Computed values

transition-state theory on rev-vdW-DF2//r2SCAN+rVV10 gives the reaction CF3C2H4SH → C3H4F3S* + H* (by S-H scission, opening one of the surface's Si-O bonds) on amorphous SiO2 with 4.1×10¹⁴ OH/cm² (1.45 nm² supercell, gas pressure 10 Pa) (remark: this method missed its lab check on sticking probabilities; a lower path may exist; one patch of a glass that a learned potential made; the slab has a lower form; with estimated vibrations) a base-10 logarithm of the unimolecular rate constant from the adsorbed state in s⁻¹ at 250 °C of -1.7.

transition-state theory on optB88-vdW//r2SCAN+rVV10 gives the reaction O-H* + HfCp2Cl2 → O-Hf(C5H5)Cl2* + CpH (HfCp2Cl2 = dichlorobis(cyclopentadienyl)hafnium) on amorphous Al2O3 with 7.2 OH per nm² (1.11 nm² cell, gas at 10 Pa) (remark: r2SCAN+rVV10 missed its lab check on sticking probabilities; one patch of a glass that a learned potential made; the slab has a lower form; with estimated vibrations) a base-10 logarithm of the unimolecular rate constant from the adsorbed state in s⁻¹ at 250 °C of 5.2.

transition-state theory on rev-vdW-DF2//r2SCAN+rVV10 gives the reaction N-H* + Hf(MeCp)2Me(OMe) → N-Hf(MeCp)2(OMe)* + CH4 (Hf(MeCp)2Me(OMe) = methoxo(methyl)bis(methylcyclopentadienyl)hafnium) on amorphous Si3N4, surface groups: 4.3 NH2/nm² + 4.3 NH/nm² (1.16 nm² supercell, gas pressure 10 Pa) (remark: this method missed its lab check on sticking probabilities; its edge-sharing tetrahedra may be unusually reactive; one patch of a glass that a learned potential made; the slab has a lower form; with estimated vibrations) a base-10 logarithm of the unimolecular rate constant from the adsorbed state in s⁻¹ at 250 °C of 1.4.

transition-state theory on ωB97M-V//r2SCAN+rVV10 predicts that the reaction O-H* + GeCl4 → O-GeCl3* + HCl on amorphous Si2N2O with 1.7 NH2, 3.4 OH and 3.4 NH per nm² (1.18 nm² cell, gas at 10 Pa) (remark: r2SCAN+rVV10 missed its lab check on sticking probabilities; includes a surface proton's move; its edge-sharing tetrahedra may be unusually reactive; one patch of a glass that a learned potential made; the slab has a lower form; with estimated vibrations) has a base-10 logarithm of the unimolecular rate constant from the adsorbed state in s⁻¹ at 250 °C of 5.3.

transition-state theory on optB88-vdW//r2SCAN+rVV10 predicts that the reaction [C5H13O2Si]* + Hf(OtBu)4 → OtBu* + [C5H13O2Si]Hf(OtBu)3* (Hf(OtBu)4 = tetrakis(tert-butoxo)hafnium) at a full inhibitor layer of trimethoxy(propyl)silane (bound by Si(nPr)(OMe)3 → SiC5H13O2* + CH2O* + ½ H2; 2.0 per nm²) on bare W(110) (1.48 nm² cell, gas at 10 Pa) (remark: not checked against measurements; from a constrained structure, not a true saddle; with estimated vibrations) has a base-10 logarithm of the unimolecular rate constant from the adsorbed state in s⁻¹ at 250 °C of -39.0.

transition-state theory on optB88-vdW//r2SCAN+rVV10 predicts that the reaction RuO4 → RuO4* (between the inhibitors) at a full inhibitor layer of ethanethiol (bound by EtSH → C2H5S* + ½ H2; 6.3 per nm²) on bare Ru(0001) slab (1.57 nm² supercell, gas pressure 10 Pa) (remark: not checked against measurements; each molecule is taken to wait as the bound ion; from a constrained structure, not a true saddle; the adsorbed precursor is ionized, so this holds only at about one per cell; the inhibitors move aside, over an unknown barrier; the top may be a constrained point on the way into the layer; with estimated vibrations) has a base-10 logarithm of the unimolecular rate constant from the adsorbed state in s⁻¹ at 250 °C of 4.0.

transition-state theory on HSE06-D3(BJ)//r2SCAN+rVV10 predicts that the reaction Ru(tmm)(CO)3 → Ru(tmm)(CO)2* + CO (Ru(tmm)(CO)3 = tricarbonyl(trimethylenemethane)ruthenium) at a full inhibitor layer of (dimethylamino)trimethylsilane (bound by SiMe3(NMe2) + H* → SiC3H9* + C2H7N; 2.7 per nm²), less one molecule per cell, on amorphous MoO3 with 4.1 OH per nm² (a model of molybdenum's native oxide) (1.46 nm² cell, gas at 10 Pa) (remark: not checked against measurements; a structure isn't fully relaxed; from a constrained structure, not a true saddle; one patch of a glass that a learned potential made; with estimated vibrations) has a base-10 logarithm of the unimolecular rate constant from the adsorbed state in s⁻¹ at 250 °C of -6.4.

transition-state theory on ωB97M-V//r2SCAN+rVV10 predicts that the reaction Hf(NO3)4 → Hf(NO3)3* + NO3* on amorphous TiO2 with 4.1×10¹⁴ OH/cm² (1.46 nm² supercell, gas pressure 10 Pa) (remark: r2SCAN+rVV10 missed its lab check on sticking probabilities; a lower path may exist; one patch of a glass that a learned potential made) has a base-10 logarithm of the unimolecular rate constant from the adsorbed state in s⁻¹ at 250 °C of 4.8.

transition-state theory on HSE06-D3(BJ)//r2SCAN+rVV10 gives the reaction RuO3(OH)* + H2 → RuHO3* + H2O on Cu2O(100) with 5.6 bridging OH per nm² (a model of copper's native oxide), carrying the product of O-H* + RuO4 → O-RuO3(OH)* (1.43 nm² supercell, gas pressure 10 Pa) (remark: not checked against measurements; a higher saddle may lie on the way; a lower path may exist; a spin crossing wasn't calculated; its electronic state is in doubt; the precursor's own reaction is doubtful; with estimated vibrations) a base-10 logarithm of the unimolecular rate constant from the adsorbed state in s⁻¹ at 250 °C of -2.0.

transition-state theory on rev-vdW-DF2//r2SCAN+rVV10 gives the reaction [CHO2]* + MoO2Cl2 → Cl* + [CHO2]MoO2Cl* at a full inhibitor layer of HCOOH (bound by HCOOH → CHO2* + ½ H2; 5.6 per nm²), less one molecule per cell, on bare TiN(100) (1.78 nm² cell, gas at 10 Pa) (remark: not checked against measurements; with estimated vibrations) a base-10 logarithm of the unimolecular rate constant from the adsorbed state in s⁻¹ at 400 °C of 5.9.

transition-state theory on rev-vdW-DF2//r2SCAN+rVV10 gives the reaction Si-H* + MoCl5 → Si-Cl* + MoHCl4 at a full inhibitor layer of butylphosphonic acid (bound by BuPO3H2 + H* → PC4H10O3* + H2; 5.1 per nm²), less one molecule per cell, on Si(100)-(2×1):H with one H per dimer atom (1.18 nm² supercell, gas pressure 10 Pa) (remark: not checked against measurements; a structure isn't fully relaxed; from a constrained structure, not a true saddle; with estimated vibrations) a base-10 logarithm of the unimolecular rate constant from the adsorbed state in s⁻¹ at 400 °C of -5.2.

transition-state theory on optB88-vdW//r2SCAN+rVV10 predicts that the reaction APTES → Si(OEt)2(C3H8N)* + OEt* (with further changes of bonds; APTES = (3-aminopropyl)triethoxysilane) on amorphous HfO2 with 6.7×10¹⁴ OH/cm² (1.19 nm² supercell, gas pressure 10 Pa) (remark: r2SCAN+rVV10 missed its lab check on sticking probabilities; a lower path may exist; one patch of a glass that a learned potential made) has a base-10 logarithm of the unimolecular rate constant from the adsorbed state in s⁻¹ at 250 °C of 2.5.

transition-state theory on ωB97M-V//r2SCAN+rVV10 gives the reaction HfCl4 → HfCl3* + Cl* at a full inhibitor layer of (dimethylamino)trimethylsilane (bound by SiMe3(NMe2) + H* → SiC3H9* + C2H7N; 3.4 per nm²) on amorphous InGaZnO4 with 6.9×10¹⁴ OH/cm² (1.16 nm² supercell, gas pressure 10 Pa) (remark: not checked against measurements; from a constrained structure, not a true saddle; one patch of a glass that a learned potential made; the slab has a lower form; with estimated vibrations) a base-10 logarithm of the unimolecular rate constant from the adsorbed state in s⁻¹ at 250 °C of 0.5.

transition-state theory on optB88-vdW//r2SCAN+rVV10 gives the reaction triazole → C2H2N3* + H* (by C-H scission; triazole = 1,2,4-triazole) on bare Cu(111) (0.88 nm² cell, gas at 10 Pa) (remark: r2SCAN+rVV10 missed its lab check on sticking probabilities; with estimated vibrations) a base-10 logarithm of the unimolecular rate constant from the adsorbed state in s⁻¹ at 250 °C of 1.5.

transition-state theory on HSE06-D3(BJ)//r2SCAN+rVV10 predicts that the reaction B2H6 → B2H5* + H* on chlorine-passivated Si0.5Ge0.5(100)-(2×1) surface with a single Cl on every dimer atom (1.22 nm² supercell, gas pressure 10 Pa) (remark: r2SCAN+rVV10 missed its lab check on sticking probabilities; a lower path may exist; one random arrangement of the alloy; with estimated vibrations) has a base-10 logarithm of the unimolecular rate constant from the adsorbed state in s⁻¹ at 250 °C of -6.9.

transition-state theory on optB88-vdW//r2SCAN+rVV10 gives the reaction Mo(PhEt)2 → Mo(PhEt)* + PhEt* (Mo(PhEt)2 = bis(ethylbenzene)molybdenum) at a full inhibitor layer of pyridine (bound by pyridine → C5H4N* + ½ H2; 4.6 per nm²), less one molecule per cell, on bare Mo(110) slab (1.54 nm² supercell, gas pressure 10 Pa) (remark: not checked against measurements; from a constrained structure, not a true saddle; with estimated vibrations) a base-10 logarithm of the unimolecular rate constant from the adsorbed state in s⁻¹ at 250 °C of -37.2.